monoclinic Hf0.5Zr0.5O2, space group P21/c, doped with lanthanum (6.25% of cation sites) and containing 1.56% compensating oxygen vacancies, on a (111) polar-phase template at -3% epitaxial strain, in its own energetically favored orientation, one Hf15Zr15La2O63 quasirandom configuration | r2SCAN+rVV10 | average volume per cation 34.24 Å³ | average in-plane normal stress, (σ_1 + σ_2)/2, tension positive -6.4 GPa
the reaction CH3NHC* → CH3NC* + H* on Rh(111) | RPBE//rev-vdW-DF2 | transition-state energy relative to the adsorbed reactant 1.45 eV
Ge–Ge bond scission in the Ge model cluster Ge(GeH3)(OH)2–GeH3 by F⁻(aq), direct reaction in 1 M etchant without forming an adduct, 3 extra explicit solvent waters | ωB97M-V/SMD//B3LYP-D4 (remark: this method missed its lab check) | reactant-complex free energy at 25 °C, referenced to the free reactants 28.8 kJ mol⁻¹ | Gibbs energy at 25 °C of transition state 1 (Ge–F formation with Ge–Ge scission) with respect to the infinitely separated reactants 105.0 kJ mol⁻¹ | ΔG of the intermediate vs. separated reactants (bond broken, new group bound to the center, 25 °C) 95.9 kJ mol⁻¹ | TS2 free energy referenced to the free reactants (H-transfer step, T = 25 °C) 117.9 kJ mol⁻¹ | relative Gibbs energy of the post-reaction complex (25 °C, separated reactants as zero) 40.6 kJ mol⁻¹
gaseous Nb(OEt)5, name: pentaethoxoniobium | binary-encounter-Bethe (BEB) theory on Hartree-Fock orbitals with an ωB97M-V threshold (remark: not checked against measurements; Hartree-Fock's electronic state may differ from DFT's) | k_iz (Maxwellian, T_e = 2 eV) 6e-16 m³/s | k_iz (Maxwellian, T_e = 3 eV) 5.4e-15 m³/s | k_iz (Maxwellian, T_e = 5 eV) 3.9e-14 m³/s | k_iz (Maxwellian, T_e = 10 eV) 2.3e-13 m³/s
monolayer MoS2 on a polar monolayer of CuBiP2S6, 2×2 on 1×1 cells, the polar layer strained to fit, the polar layer's dipole away from MoS2, which lies on its side without the Cu | optB86b-vdW (remark: not checked against measurements) | VBM energy difference ΔE_VBM (MoS2 minus polar layer) 0.372 eV | valence band edge E_v of MoS2 referenced to the vacuum level beneath the polar layer -5.721 eV | CBO (MoS2 CBM minus polar-layer CBM) 0.092 eV | MoS2 CBM referenced to the vacuum level on the polar-layer side -4.012 eV
Bi4Cd3Ba2 in Cmce, crystal structure from r2SCAN, cell edges a, c, b in order of increasing length | LAK + Boltzmann transport with a constant mean free path (remark: not checked against measurements; without dispersion, so weakly bound layers or chains may lie too far apart) | transverse ordinary magnetoresistance Δρ/ρ_0 (three-axis mean, B × mean free path = 100 T·nm) 3.7 % | transverse ordinary magnetoresistance Δρ/ρ_0 (three-axis mean, B × mean free path = 1000 T·nm) 93 % | longitudinal orbital MR (three-axis average, field × mean free path = 100 T nm) 2.1 % | longitudinal orbital MR (three-axis average, field × mean free path = 1000 T nm) 35 %
gaseous NiFCl, name: chlorofluoronickel | PBE0-D3(BJ)//ωB97X-D3(BJ) (remark: not checked against measurements) | vertical ionisation energy (VIE) 11.51 eV | EA_vert 2.43 eV | EA_adiab 2.49 eV | VDE of the anion 2.68 eV
clean TiN(100) surface, reaction [C2H5O]* + MoO2Cl2 → Cl* + [C2H5O]MoO2Cl at a full inhibitor layer of ethanol (bound by EtOH → C2H5O* + ½ H2; 6.7 per nm²), surface cell area 1.78 nm² | rev-vdW-DF2//r2SCAN+rVV10 (remark: not checked against measurements) | energy of the transition state with respect to the separated reactants 1.21 eV | reaction energy to the adsorbed products, relative to the separated reactants 0.77 eV | overall reaction energy, separated reactants to separated products 0.69 eV
t-ZrO2:La (P42/nmc) with 18.8% La on the cation sublattice and 4.69% charge-compensating V_O on the O sublattice, fully relaxed Zr26La6O61 supercell, one special quasi-random structure | r2SCAN+rVV10 (remark: this method missed its lab check; the tetragonal cell is distorted, and is tetragonal only on average; nearer to cubic than to tetragonal) | ΔE relative to the monoclinic phase -106.8 meV per formula unit
H2O adsorbed on α-cristobalite SiO2(101) with 2.4 OSiMe3 and 2.4 OH per nm², coverage 0.61 per nm², intact | CCSD(T)-corrected RPA+rSE//r2SCAN+rVV10 (remark: not checked against measurements; one of several forms of this termination) | adsorption energy (negative if bound) -0.71 eV
the reaction Ru(acac)2(CO)2* → Ru(acac)(CO)2* + acac* on Ru(0001) precovered with 1.9 acac per nm², 1.59 nm² cell, acac: acetylacetonate | harmonic transition-state theory on rev-vdW-DF2 (remark: this method missed its lab check on clean surfaces' barriers; a lower path may have been missed; DFT didn't follow the whole path; may be too fast, as any rise to the separated fragments isn't counted) | decadic logarithm of the forward rate coefficient in s⁻¹ at 200 °C 4.4 | decadic logarithm of the forward rate coefficient in s⁻¹ at 300 °C 6.1 | decadic logarithm of the forward rate coefficient in s⁻¹ at 400 °C 7.3
InGaZnO4 with an amorphous structure, O atom (bonded to 2 In, 1 Ga and 1 Zn at 1.81 to 2.30 Å), non-defective cell, melt-quench realization 8 | r2SCAN with semicore states (remark: such values missed their lab check; a learned potential made the glass; the sign means little, as η is near 1) | ¹⁷O quadrupolar coupling constant C_Q -3.16 MHz
clean RhSi(010) surface (MnP-type structure), (1×1) surface cell | r2SCAN + Boltzmann transport (remark: this method missed its lab check on pure metals) | 1 − p, with p the Fuchs specularity parameter (0 for specular reflection) 0.697 | direction-averaged (ρ − ρ_bulk)·d per surface of a thick film 138.72 μΩ cm nm | (ρ_film − ρ_0)·t/2 for a thick film with two identical surfaces, j ∥ [100] 228.42 μΩ cm nm | (ρ_film − ρ_0)·t/2 for a thick film with two identical surfaces, j ∥ [001] 48.94 μΩ cm nm | non-specularity 1 − p of electron scattering, unrelaxed geometry (0 if specular) 0.787 | (ρ − ρ_bulk)·d per surface of a thick film in the fully diffuse limit 199.16 μΩ cm nm
alpha-Al2O3 in R-3c, hydrogen–hydrogen complex (H_i–H_i), charge +1, spin 1/2, about C1 symmetry, nucleus: Al with 6 O at 1.90 to 1.93 Å and 1 H at 1.98 Å, 1.98 Å from the atom with the most spin | r2SCAN on HSE06 geometries (remark: this charge is never the stable one) | ²⁷Al C_Q 0.28 MHz | spin density integrated over the atom's Voronoi cell -0.003 electrons
hexagonal La2O3 in P-3m1, Fe on La's site next to a vacancy of La, in the lowest form on its migration path | GGA-PBEsol (remark: a rival form or path lies close; the supercell may bias an open shell's anisotropy; not checked against measurements) | lowest principal value of the elastic dipole tensor for q = -3, E_F = E_VBM (positive = expansive) -6.9 eV | elastic dipole P_mid (intermediate eigenvalue, positive for outward expansion of the crystal), charge -3, E_F = VBM -3.2 eV | maximum principal elastic dipole, charge -3, E_F − E_VBM = 0 (positive for expansion) 2.4 eV
amorphous HfO2 with 6.7 OH per nm², reaction O-H* + HfCl4 → O-HfCl3* + HCl at a full inhibitor layer of (dimethylamino)trimethylsilane (bound by SiMe3(NMe2) + H* → SiC3H9* + C2H7N; 2.5 per nm²), less one molecule per cell,, 1.19 nm² cell | ωB97M-V//r2SCAN+rVV10 (remark: not checked against measurements; from a constrained structure, not a true saddle; one patch of a glass that a learned potential made; the products lie above the transition state) | energy of the transition state with respect to the separated reactants -0.92 eV | transition-state energy difference between the inhibited and uninhibited surfaces (inhibited − uninhibited, each at its best site) 0.68 eV